First-principles data

Ga4Au7Y3 [P-1], V(Y)^{0} defect (site 2 of 2), 28 atoms per supercell
functional: DFT-r2SCAN
average outward movement of the atoms coordinating the defect site: -0.022 Å
maximum atomic displacement in the host lattice: 0.400 Å

Ba2ZnIn3Ga4 [P-4m2], neutral In vacancy (4-fold site), 30-atom cell
functional: DFT-r2SCAN
average outward movement of the atoms coordinating the defect site: -0.102 Å
maximum atomic displacement in the host lattice: 0.171 Å

ordered In0.5Ga0.5P0.5As0.5 [R3m], V(Ga)^{0} defect (site 4 of 4), 48 atoms per supercell
functional: DFT-r2SCAN
average outward movement of the atoms coordinating the defect site: -0.112 Å
maximum atomic displacement in the host lattice: 0.157 Å

ordered Ge1.5Si2.5C3 [Cm], V(Ge)^{0} defect (next to 3 C), 42 atoms per supercell
functional: DFT-r2SCAN
remark: doubtful: the result may have an error that comes from the set-up or the analysis
average outward movement of the atoms coordinating the defect site: 0.244 Å

Hf5YN6 [C2/m], V(Hf)^{0} defect (site 1 of 3), 36 atoms per supercell
functional: DFT-r2SCAN
average outward movement of the atoms coordinating the defect site: 0.113 Å
maximum atomic displacement in the host lattice: 0.156 Å

In2Ga5As6Sb [R3m], neutral Ga-on-In antisite (next to 4 As), 42-atom cell
functional: DFT-r2SCAN
average outward movement of the atoms coordinating the defect site: -0.138 Å
maximum atomic displacement in the host lattice: 0.156 Å

Pt6MnMg5 [Immm], V(Pt)^{0} defect (next to 7 Mg, 1 Mn and 4 Pt), 24 atoms per supercell
functional: DFT-r2SCAN
average outward movement of the atoms coordinating the defect site: -0.018 Å
maximum atomic displacement in the host lattice: 0.103 Å

Ge4Si3C3 [Cm], V(Ge)^{0} defect (next to 1 C), 30 atoms per supercell
functional: DFT-r2SCAN
remark: doubtful: the cell's symmetry or starting geometry may have kept it from a lower structure
average outward movement of the atoms coordinating the defect site: 0.262 Å
maximum atomic displacement in the host lattice: 0.486 Å

FeAlF6 [P-31c], neutral Al-on-Fe antisite, 48-atom cell
functional: DFT-HSE06
average outward movement of the atoms coordinating the defect site: -0.102 Å
maximum atomic displacement in the host lattice: 0.103 Å

SnZn3CdO6 [R3m], V(O)^{0} defect (next to 4 Zn), 33 atoms per supercell
functional: DFT-r2SCAN
average outward movement of the atoms coordinating the defect site: 0.388 Å
maximum atomic displacement in the host lattice: 0.882 Å

Zn4Au3Ba2Ge [P-4m2], Au(Zn)^{0} defect (site 1 of 3), 30 atoms per supercell
functional: DFT-r2SCAN
average outward movement of the atoms coordinating the defect site: 0.148 Å
maximum atomic displacement in the host lattice: 0.149 Å

MoNaO2 [P-1], V(O)^{0} defect (site 4 of 4), 32 atoms per supercell
functional: DFT-r2SCAN
average outward movement of the atoms coordinating the defect site: -0.058 Å
maximum atomic displacement in the host lattice: 0.406 Å

PdNb6Ta [I4/mmm], Pd(Ta)^{0} defect, 32 atoms per supercell
functional: DFT-r2SCAN
average outward movement of the atoms coordinating the defect site: 0.007 Å
maximum atomic displacement in the host lattice: 0.054 Å

Ga4Zr8CN3 [P-3m1], V(N)^{0} defect (site 2 of 2), 48 atoms per supercell
functional: DFT-r2SCAN
average outward movement of the atoms coordinating the defect site: 0.072 Å
maximum atomic displacement in the host lattice: 0.085 Å

H4MnPO5F [P-1], V(O)^{0} defect (site 5 of 5), 24 atoms per supercell
functional: r²SCAN+rVV10
average outward movement of the atoms coordinating the defect site: -0.221 Å
maximum atomic displacement in the host lattice: 0.590 Å

huntite-type Fe3LaB4O12, V(B)^{0} defect (site 2 of 2), 40 atoms per supercell
functional: DFT-r2SCAN
remark: not the ground state
average outward movement of the atoms coordinating the defect site: 0.260 Å
maximum atomic displacement in the host lattice: 0.318 Å

AuTiZr2 [P4/mmm], V(Ti)^{0} defect, 32 atoms per supercell
functional: DFT-r2SCAN
average outward movement of the atoms coordinating the defect site: -0.018 Å
maximum atomic displacement in the host lattice: 0.270 Å

Al5CuNi3Ir [P4mm], Al(Ni)^{0} defect (next to 8 Al), 40 atoms per supercell
functional: DFT-r2SCAN
average outward movement of the atoms coordinating the defect site: 0.104 Å
maximum atomic displacement in the host lattice: 0.107 Å

In6P5Sb [P3m1], neutral P vacancy (site 5 of 5), 36-atom cell
functional: DFT-r2SCAN
average outward movement of the atoms coordinating the defect site: -0.398 Å
maximum atomic displacement in the host lattice: 1.285 Å

ordered AlP0.5As0.5 [R3m], As(P)^{0} defect (site 3 of 4), 48 atoms per supercell
functional: DFT-r2SCAN
average outward movement of the atoms coordinating the defect site: 0.060 Å
maximum atomic displacement in the host lattice: 0.061 Å

Sn2AlZr5 [C2/c], V(Al)^{0} defect, 32 atoms per supercell
functional: DFT-r2SCAN
average outward movement of the atoms coordinating the defect site: -0.011 Å
maximum atomic displacement in the host lattice: 0.051 Å

SnGa3Pd4Ca2 [P-4m2], V(Ga)^{0} defect (4-fold site), 30 atoms per supercell
functional: DFT-r2SCAN
average outward movement of the atoms coordinating the defect site: 0.150 Å
maximum atomic displacement in the host lattice: 0.160 Å

In2Bi2Se5 [P-3m1], neutral Se vacancy (next to 3 Bi), 36-atom cell
functional: r²SCAN+D3(BJ)
average outward movement of the atoms coordinating the defect site: -0.133 Å
maximum atomic displacement in the host lattice: 0.143 Å

MoSeTe [P63mc], V(Mo)^{0} defect, 24 atoms per supercell
functional: r²SCAN+rVV10
average outward movement of the atoms coordinating the defect site: -0.049 Å
maximum atomic displacement in the host lattice: 0.135 Å